Simulation summary

Formula, Symmetry, System, Theory, Result
Mn2MoO6, P42/mnm, -, r2SCAN+U, density 5.21 g/cm³
K2Na7Sb3, I4/mmm, -, HSEsol, volume 27.3 Å³ per atom
LiFe₃PdAl₅, R3m, -, DFT (PBEsol), formation energy -0.42 eV per atom
Ba2Mn2Be2As2Te3, I-4m2, -, hybrid DFT (HSE06), theoretical band gap 1.25 eV
ordered Ba₁.₅Sr₀.₅YSbO₆, R3, -, hybrid DFT (HSE06), formation energy -2.75 eV per atom
CuNiO₃, Imm2, -, DFT (r2SCAN), formation energy -0.76 eV per atom
LaNiO₂, C2/m, -, r2SCANh, formation energy -2.52 eV per atom
AuWSe₃, P-1, non-spin-polarized, r2SCAN+rVV10, theoretical band gap 0.00 eV